1. BaSrTeSe in R3m, (21-34) surface, ending in BaSrTeSe over BaSrTeSe, from the bulk band edges: HSE06 E$_{vac}$ − E$_{VBM}$ 4.72 eV